Crystal	Space group	System	Functional	Remark	Result
SnGe4	R3m	-	PET-OMat-S (machine-learned potential)	-	elastic constant C44 30.02 GPa; Poisson's ratio (Hill average) 0.230; Vickers hardness (empirical estimate) 4.992 GPa; longitudinal speed of sound in a polycrystal 4.282 km/s; transverse speed of sound in a polycrystal 2.536 km/s; elastic Debye temperature 280.7 K
RbOsF6	R-3	-	DFT (PBEsol)	doubtful	hole mass (harmonic mean over directions) 8.001 m_e
rhombohedral Rb4SSe	R-3m	-	EV93	-	mean electron mass 0.37 m_e
tetragonal Sc2Au2CuAg intermetallic	I4/mmm	-	HISS	-	density of states within about 0.4 eV of the Fermi level 0.270 states/eV per atom; energy of mixing from ScAuAg and ScAuCu in the P4/mmm structure 12.26 meV/atom
hexagonal CaBaOS	P6_3mc	-	DFT (PBEsol)	-	volume 25.1 Å³/atom
hexagonal RbLuO2 (rubidium lutetium oxide)	P6_3/mmc	-	MACE-MPA-0 (machine-learned potential)	-	lowest optical phonon at the zone centre (negative if imaginary) 39.11 cm⁻¹
tetragonal SrGa6 intermetallic	P4/mmm	-	DFT (PBEsol)	-	lowest optical phonon at the zone centre (negative if imaginary) -36.85 cm⁻¹
Ru2Mo3N5	P-6m2	-	TM	-	density of states within about 0.2 eV of the Fermi level 0.635 states/eV per atom
monoclinic CdCu2GeS2Se2	C2	-	HISS+SOC	-	mean electron mass 0.16 m_e
orthorhombic Cu3Ni3Sn2 intermetallic	Fmmm	(100) in-plane biaxial strain of -3%	OFR2	-	density of states within about 0.2 eV of the Fermi level 0.506 states/eV per atom
monoclinic LaCN2Cl	P2_1/m	-	DFT-LDA	-	energy of formation -1.52 eV/atom
orthorhombic Hf2AlSi2 (hafnium aluminum silicide)	Immm	(010) in-plane biaxial strain of +1.6%	r2SCAN meta-GGA	-	volume 16.8 Å³/atom